Computed values

Calculations on HfRh4Zn2Ga in P4/mmm with PBEsol yield a theoretical band gap Eg of 0.0 eV.